{"formula": "unsupported (100) nanosheet comprising 6 cationic layers of m-HfO2 (P21/c)", "case": "at +1.5% biaxial strain, bare", "xc": "r2SCAN+rVV10", "remark": "the same calculation in HSE06 missed its lab check; the k-mesh can miss a band edge", "ionisation energy I from bulk Ev (mean of top and bottom faces) [eV]": 8.00}